Computed values

Task: estimate the r2SCAN+rVV10 with HSE06 band edges result for 1L-HfSSe/1L-MoTeS (remark: this method failed a lab check: barrier for holes).
Answer: band offset VBM(bottom layer) − VBM(top layer) -0.0298 eV

Task: estimate the r2SCAN+rVV10 with HSE06 band edges result for a hexagonal Tb(10-10) contact on tetragonal Ga2AsP(001) [zincblende (100)] (remark: this method failed a lab check: a barrier's change between two metals on one substrate; 4f levels left out).
Answer: n-type Schottky barrier height 0.812 eV and p-type Schottky barrier height 0.948 eV

Task: estimate the r2SCAN+rVV10 result for cubic PdSb2(100) grown on rhombohedral BaSnF6(11-20).
Answer: shortest interatomic distance across the interface 2.89 angstrom and interface dipole -0.0726 eV

Task: estimate the r2SCAN result for HfSi2O6 (C2/c).
Answer: G 62 GPa and Young modulus 155 GPa

Q: What does r2SCAN+rVV10 give for rhombohedral Ni3S2(01-12) grown on tetragonal NbBO4(100)?
A: The shortest interatomic distance across the interface is 1.90 angstrom and the interface dipole is -0.572 eV.

Q: What does r2SCAN give for a BiHf/a-ZrO2 stack (remark: a learned potential made the glass)?
A: The vacuum work function of the separated metal slab is 3.72 eV and the W_sep (unrelaxed) is 1.83 J/m2.

Q: What does r2SCAN give for an Ir3Mo/a-SiO2 stack (remark: a learned potential made the glass)?
A: The EWF is 4.71 eV, the vacuum work function of the separated metal slab is 4.81 eV and the W_sep (unrelaxed) is 0.969 J/m2.

Q: What does r2SCAN+rVV10 give for cubic Sc4C3(110) grown on cubic GaAs(110)?
A: The work of separation W_sep is 2.04 J/m2, the shortest interatomic distance across the interface is 1.92 angstrom and the interface dipole is -1.76 eV.